Compound  Symmetry  System  Theory  Remark  Result
WPtAg  P4/nmm  +2.4% biaxial strain in the (001) plane, other dimensions held  r2SCAN+D3(BJ)-ATM+SOC  -  DOS near EF (about ±0.2 eV) 0.408 states/eV per atom; E_strain 27.45 meV per atom; mean in-plane stress (negative in compression) 10.77 GPa
Al6 Pd1 Y2  P-3m1, No. 164  -  DFT (LDA)  -  DOS near EF (about ±0.2 eV) 0.479 states/eV per atom
La2 Zn1  C2/c, No. 15  -  AM05  -  DOS near EF (about ±0.2 eV) 1.214 states/eV per atom
NiPSe3  C2/m  +1.2% biaxial strain in the (001) plane  optB86b-vdW  not the ground state  DOS near EF (about ±0.2 eV) 0.604 states/eV per atom; spin polarisation in the vicinity of the Fermi level 6.63 %; largest local spin magnetic moment μ_spin 0.949 Bohr magnetons